Calculated properties

We ran ωB97X-D3(BJ) on gaseous CH2(SiMe3)2 (name: bis(trimethylsilyl)methane) and found that its C-H bond length (min.) is 1.100 Å, its longest bonded C–H distance is 1.105 Å, its Si-C bond length (min.) is 1.872 Å and its longest bonded Si–C distance is 1.877 Å.
When gaseous iPr⁻ (singlet, anion of: isopropyl radical) is calculated with ωB97X-D3(BJ) (remark: more diffuse functions might bind the anion more; the ion is at best metastable), the C-H bond length (min.) is 1.099 Å, the longest bonded C–H distance is 1.129 Å and the C–C bond length is 1.517 Å.
We ran ωB97X-D3(BJ) on gaseous EtCOOH⁺ (doublet, cation of: propionic acid) and found that its C-H bond length (min.) is 1.089 Å, its longest bonded C–H distance is 1.099 Å, its shortest C–C bond length is 1.514 Å, its longest C–C bond is 1.532 Å, its C-O bond length (min.) is 1.239 Å and its longest bonded C–O distance is 1.284 Å.